Computed values

When orthorhombic Au2 Pt1 in Cmcm, No. 63 is calculated with TM (remark: doubtful: it includes the strain energy of another functional's geometry), the formation energy is 0.1 eV atom⁻¹. When rhombohedral Ge4 Pb1 S2 Se3 in R3m, No. 160 is calculated with PBEsol, the softest optical mode frequency at q = 0 (negative if unstable) is 25.73 cm⁻¹. When CaPt2Zn3 in P6/mmm is calculated with PET-MAD-S 1.6 (machine-learned potential), the elastic constant C44 is 64.00 GPa, the νH is 0.301, the vL (polycrystal) is 4.153 km/s, the isotropic aggregate VS is 2.217 km/s and the Debye characteristic temperature from elastic data is 284.4 K. We ran HISS+SOC on HfAl2Si in I4/mmm and found that its DOS within ~0.2 eV of EF is 0.295 states/eV per atom and its average Fermi velocity is 7.251 10⁵ m/s. When trigonal C1 Si1 V1 Zr1 in P3̄m1, No. 164 is calculated with PBEsol, the DOS within ~0.2 eV of EF is 0.405 states/eV per atom, the Voigt–Reuss–Hill shear modulus is 117.0 GPa, the modulus of elasticity (Hill average) is 289.2 GPa, the elastic constant C11 is 304.8 GPa, the elastic constant C12 is 99.94 GPa and the elastic constant C13 is 130.3 GPa. When Tl2PdHgCl6 in C2/m (+3% shear strain between [001] and [010]) is calculated with TASK, the theoretical E_gap is 1.8 eV. When trigonal Hf1 S3 Se5 Sn3 in P3m1, No. 156 (uniaxial [112̄0] strain of +1.5%, laterally clamped) is calculated with rVV10 (remark: without LO-TO splitting), the maximum zone-center phonon frequency (no LO-TO splitting) is 292 cm⁻¹. We ran PBEsol on cubic Ni1 Pt1 V6 in Pm3̄, No. 200 and found that its νH is 0.298, its vL (polycrystal) is 6.409 km/s, its isotropic aggregate VS is 3.439 km/s and its Debye characteristic temperature from elastic data is 487.8 K. When rhombohedral Cd3 Hg1 Se7 Zn3 in R3m, No. 160 is calculated with PET-MAD-S 1.6 (machine-learned potential) (remark: without LO-TO splitting), the maximum zone-center phonon frequency (no LO-TO splitting) is 233 cm⁻¹. We ran PBEsol on tetragonal Cd1 Hg1 S4 Zn2 in I4̄2m, No. 121 (remark: doubtful) and found that its direction-averaged optical dielectric constant is 7.146 and its polarization-averaged long-wavelength refractive index is 2.673. We ran r2SCAN on TiPdTe4 in P-3m1 (on the lattice of PtPdTe4) (remark: doubtful: the average over energy may be far from the value at the Fermi level itself, and can even change the other way) and found that its DOS within ~0.2 eV of EF is 0.497 states/eV per atom. We ran LDA on tetragonal Au4 Cu1 in I4/mmm, No. 139 and found that its volume per atom is 16 Å^3/atom. When rhombohedral Cl3 V1 in R3̄c, No. 167 is calculated with PBEsol, the DOS within ~0.4 eV of EF is 0.603 states/eV per atom, the DOS spin polarization near EF is 99.93 % and the maximum local spin moment is 1.801 Bohr magnetons. We ran r²SCAN+rVV10 on rhombohedral As1 Cd1 I1 Sr1 in R3̄m, No. 166 and found that its harmonic average of the effective mass of holes over crystal directions is 0.328 m_0. We ran r²SCAN+D3(BJ)-ATM on rhombohedral Hg1 Se1 Te3 Zn3 in R3m, No. 160 and found that its volume per atom is 28 Å^3/atom. When orthorhombic F2 H4 K1 Na5 in Cmmm, No. 65 is calculated with r2SCAN, the average nearest-neighbor distance around Na (CN = 6) is 2.442 Å.